Calculated properties

α-Al2O3 in R-3c, F on O's site next to interstitial H, in its lowest form at each charge by DD-r²SCAN (remark: the pair may not be bound; not checked against measurements) => minimum principal component of the elastic dipole tensor, charge state +2, Fermi level at the valence band maximum (positive for expansion) 2.0 eV, middle eigenvalue of the elastic dipole tensor, charge state +2, EF at the valence band maximum (positive for lattice expansion) 3.4 eV, largest elastic dipole eigenvalue at charge +2, Fermi energy at the valence-band maximum (positive if the lattice expands) 26.8 eV
gaseous Rh(OAc)2, name: bis(acetato)rhodium by binary-encounter-Bethe (BEB) theory on Hartree-Fock orbitals with an ωB97M-V threshold (remark: not checked against measurements; Hartree-Fock's electronic state may differ from DFT's) => total electron ionization cross section at 10 eV 0.0470 Å², total electron ionization cross section at 12 eV 0.151 Å², total electron ionization cross section at 15 eV 1.06 Å², total electron ionization cross section at 20 eV 4.21 Å², total electron ionization cross section at 30 eV 9.97 Å², total electron ionization cross section at 50 eV 15.6 Å²
hydrogenated amorphous silicon carbonitride (SiCN:H) with 39% H (modelled as Si36N22C28H54), reaction Si-N + HBr → Si-Br + H-N of one molecule with one Si-N bond, lowest found in a search over such bonds by r²SCAN+rVV10 (remark: this method missed its lab check on reaction energies; the glass is a bond-switching model) => reaction energy ΔE referenced to the isolated molecule and the bare glass, negative if favorable -1.67 eV
an isolated pair of neutral Be and Au atoms, lowest electronic state found, positive if the Au end is positive by scalar-relativistic r²SCAN => electric dipole moment at an internuclear distance of 1 Å -0.11 D, electric dipole moment at an internuclear distance of 1.1 Å 0.34 D, electric dipole moment at an internuclear distance of 1.2 Å 0.59 D, electric dipole moment at an internuclear distance of 1.3 Å 0.71 D, electric dipole moment at an internuclear distance of 1.4 Å 0.75 D, electric dipole moment at an internuclear distance of 1.5 Å 0.73 D
the reaction Mo(N(CH3)2)4* + H* → Mo(N(CH3)2)3* + HN(CH3)2* on Mo(110) precovered with 4.6 H per nm², 1.75 nm² cell by rev-vdW-DF2 => TS Mo···N distance (bond cleavage) 2.33 Å, N-H bond length in the transition state (forming bond) 1.29 Å, imaginary frequency of the transition state (magnitude, rigid slab) 978 cm^-1, net Bader charge of the adsorbate at the transition state -0.76 e, ZPE difference between transition state and initial state -0.01 eV
β-Si3N4(0001) with NH2 and NH coverages of 6.0 and 6.0 nm⁻², band of the Si-N stretch of NH2 bonded to Si (mixed with the motion of the slab's own bonds; one mode per cell) at the reacting site after the step N-H* + HfCp(NMe2)3 → N-Hf(C5H5)(NMe2)2* + HNMe2, 1.5 nm² cell by r²SCAN+rVV10 (remark: the product may have lower forms) => mean bond length ⟨r⟩ of the stretching bonds 1.721 Å, Cartesian harmonic force constant k coupling the two atoms along their bond 20.6 eV/Å², share of the assigned vibration in the band 48 %
Lu2Au2In in P4/mbm, No. 127 by r2SCAN => unit-cell parameter a 7.798 Å, unit-cell edge length c 3.637 Å
4-layer stack of H-MoTe2 in AbA CaC BcB CbC stacking, sites lettered from the bottom, anions in capitals by HSE06 on r²SCAN+rVV10 geometries (remark: not checked against measurements) => layer 1 contribution to the CBM (layers counted from the bottom) 4 %, layer 2 contribution to the CBM (layers counted from the bottom) 21 %, layer 3 contribution to the CBM (layers counted from the bottom) 47 %, layer 4 contribution to the CBM (layers counted from the bottom) 27 %